Computed values

Task: estimate the DFT (PBE) result for TlAs (space group R-3m).
Answer: net magnetization 0.00 μB per atom